Calculated properties

DFT (r2SCAN) run on rhombohedral Na4CaSb2 (R-3m, No. 166) finished: energy of formation = -0.70 eV/atom
mBEEF run on orthorhombic MgPb2S2Se (Immm, No. 71) finished: energy of formation = -0.80 eV/atom
PET-OMat-S (machine-learned potential) run on tetragonal Zr2AgAs4 (P-4m2, No. 115) finished: energy of formation = -0.65 eV/atom
OFR2 run on tetragonal TiCu2Sn (P4/mmm, No. 123) finished: energy of formation = -0.13 eV/atom